Task: estimate the r2SCAN result for helium in an interstitial position (Heᵢ) in Ga₂SiZr₅ in I4/mcm.
Answer: binding energy of one added He atom -2.27 eV, volume that one added He atom takes up 5.7 Å³ and change of the cell's net moment with one He atom added -2.48 μB

Q: What does r²SCAN+rVV10 give for TlBi(AsO4)2 in I-4?
A: The density is 7.93 g/cm³, the energy above competing phases is 3 meV/atom and the cohesive energy is 4.16 eV/atom.